Task: estimate the a collision-limit estimate on ωB97M(2)//PBE0-D3(BJ) result for the gas-phase reaction CH3I → CH2I + H (remark: not checked against measurements).
Answer: log10 of an upper bound on the high-pressure rate constant in s⁻¹ (200 °C) -29.5, log10 of an upper bound on the high-pressure rate constant in s⁻¹ (300 °C) -21.3 and log10 of an upper bound on the high-pressure rate constant in s⁻¹ (400 °C) -15.5

Q: What does DD-r2SCAN give for Al on Si's site next to interstitial H in 4H-SiC in P63mc (in its lowest form at each charge) (remark: the pair may not be bound; not checked against measurements)?
A: The transition level above valence band (0/-2) is 2.70 eV, the pressure coefficient of the transition level's height above the valence band (0/-2) is 1 meV/GPa and the pressure coefficient of the transition level's depth below the conduction band (0/-2) is 2 meV/GPa.